First-principles data

Compound & Symmetry & Method & Heat of formation [eV atom⁻¹] \\
\hline
Li4NiCo3O8 & R-3m & r2SCAN meta-GGA & -1.70 \\
NdSeS & No. 71 & r²SCAN+rVV10 & -1.98 \\
YFe$_{2}$P$_{2}$ & No. 139 & r2SCAN meta-GGA & -0.89 \\
ZrVI$_{6}$ & No. 146 & r²SCAN+rVV10 & -0.99 \\
ZrTiAsTe & No. 156 & r2SCAN meta-GGA & -0.98 \\
Mn4Fe11Ga5 & P4/mmm & r2SCAN meta-GGA & -0.11 \\
FeP$_{2}$O$_{7}$ & No. 4 & r²SCAN+U & -2.06 \\
Zr$_{5}$Ga$_{3}$Ge & No. 193 & DFT (PBEsol) & -0.66 \\
MnFe2CoB4 & Imm2 & r2SCAN meta-GGA & -0.32 \\
NaLaNiRhO$_{6}$ & No. 8 & r2SCAN meta-GGA & -1.72 \\
MgFe$_{6}$Ge$_{4}$ & No. 166 & DFT (PBE) & -0.11 \\
CsReCl$_{4}$ & No. 123 & r²SCAN+rVV10 & -1.38 \\